DFT results

| compound | case | theory | remark | free-surface segregation energy from a substitutional site in bulk Mo (negative if bound) (solute left where the cleavage finds it) [eV] |
|---|---|---|---|---|
| bromine solute at the Σ3[1-10](111) symmetrical tilt grain boundary in body-centered cubic molybdenum | one solute atom per 0.69 nm² | r2SCAN meta-GGA | not checked against measurements | -6.09 |